Calculated properties

In2N5Sc2Y (space group R3m, No. 160) ([0001] axis strained uniaxially by +1.5%) was studied in r²SCAN, where its harmonic average of the effective mass of holes over crystal directions equals 0.434 m_e, its E_strain equals 2.838 meV/atom and its uniaxial stress (tension positive) equals 5.101 GPa.
Within r²SCAN, CsCu2P (space group I41/amd, No. 141) (at 2 gigapascals) (remark: doubtful) is found to have a harmonic average of the effective mass of holes over crystal directions of 0.811 m_e.
Within HSE06+D3(BJ), CF2OS (space group P21/c, No. 14) (remark: doubtful) is found to have a harmonic average of the effective mass of holes over crystal directions of 3.921 m_e.
Within SCAN, chalcopyrite AgGaS2 (space group I-42d, No. 122) (biaxially strained by +3.6% in the (100) plane) is found to have a harmonic average of the effective mass of holes over crystal directions of 0.495 m_e, a median energy of optical excitations of 5.839 eV, an E_strain of 11.19 meV/atom and a mean biaxial stress (tension positive) of 2.322 GPa.
Within LDA, r-BN (space group R3m, No. 160) is found to have a harmonic average of the effective mass of holes over crystal directions of 0.898 m_e.
C6H6S6 (space group P21/c, No. 14) (at 1.5 gigapascals) was studied in rVV10, where its harmonic average of the effective mass of holes over crystal directions equals 4.739 m_e.
C4Se6 (space group P21/c) (at 4 GPa) was studied in SG4 (remark: doubtful), where its harmonic average of the effective mass of holes over crystal directions equals 0.690 m_e.
Within HSE06, C5H12Cl2N2Pd (space group P212121) (at 3 GPa) (remark: doubtful) is found to have a harmonic average of the effective mass of holes over crystal directions of 3.947 m_e.
Within PBEsol, scheelite LuNbO4 (biaxially strained by +0.8% in the (001) plane) is found to have a harmonic average of the effective mass of holes over crystal directions of 1.973 m_e, an E_strain of 1.486 meV/atom and a mean biaxial stress (tension positive) of 2.803 GPa.
NiPt2Si3Ti3 (space group P3m1, No. 156) was studied in PBEsol, where its harmonic average of the effective mass of holes over crystal directions equals 1.880 m_e, its shear modulus (VRH average) equals 78.92 GPa, its VRH Young's modulus equals 205.9 GPa, its elastic constant C11 equals 287.1 GPa and its elastic constant C12 equals 124.5 GPa.
B2Ge2H12N2 (space group P21/c, No. 14) was studied in optB88-vdW (remark: doubtful), where its harmonic average of the effective mass of holes over crystal directions equals 2.094 m_e.
Within vdW-DF-C09, Na2SiTe4Zn (space group I-4, No. 82) (remark: doubtful: it relaxed to a cell whose proportions differ from the given one's by over 8%) is found to have a harmonic average of the effective mass of holes over crystal directions of 0.390 m_e.
ordered BeZnS0.5Te1.5 (space group Pmm2, No. 25) was studied in r²SCAN, where its harmonic average of the effective mass of holes over crystal directions equals 0.318 m_e and its median energy of optical excitations equals 5.522 eV.
As3Mg4Rb (space group P4/mmm, No. 123) was studied in PBEsol+D3(BJ), where its harmonic average of the effective mass of holes over crystal directions equals 0.726 m_e.
Within PBEsol, Rb3KCu2As2 (space group Pm) (remark: doubtful) is found to have a harmonic average of the effective mass of holes over crystal directions of 1.879 m_e.
ClHSTi (space group R3m, No. 160) was studied in r2SCAN+D3(BJ), where its harmonic average of the effective mass of holes over crystal directions equals 1.091 m_e.
Within rSCAN, As2B5PSb2 (space group I-4m2, No. 119) is found to have a harmonic average of the effective mass of holes over crystal directions of 0.221 m_e.
brannerite-type O6V2Zn (space group C2/m, No. 12) was studied in HLE16, where its harmonic average of the effective mass of holes over crystal directions equals 1.692 m_e.
C30H18 (space group P21/c, No. 14) (at 6 gigapascals) was studied in SCC-DFTB+LJ (tight binding), where its harmonic average of the effective mass of holes over crystal directions equals 2.266 m_e.
Within HSE06+D3, C8H10 (space group P21/c, No. 14) (remark: doubtful) is found to have a harmonic average of the effective mass of holes over crystal directions of 6.519 m_e.
CSe2 (space group Pbcn, No. 60) was studied in TASK (remark: doubtful), where its harmonic average of the effective mass of holes over crystal directions equals 1.206 m_e.
Within rVV10, C6H8O4 (space group P1, No. 1) (biaxially strained by +3.6% in the (010) plane) (remark: doubtful) is found to have a harmonic average of the effective mass of holes over crystal directions of 4.559 m_e.
Within PBEsol, Ca2SiS4 (space group P21/m) is found to have a harmonic average of the effective mass of holes over crystal directions of 0.684 m_e.
Within BLYP+D3, ordered Cd0.75Mg0.25S0.5Te0.5 (space group Pmm2, No. 25) ((100) biaxial strain, ε∥ = +1.6%, ε⊥ = 0) is found to have a harmonic average of the effective mass of holes over crystal directions of 0.273 m_e, an E_strain of 5.240 meV/atom and a mean biaxial stress (tension positive) of 1.707 GPa.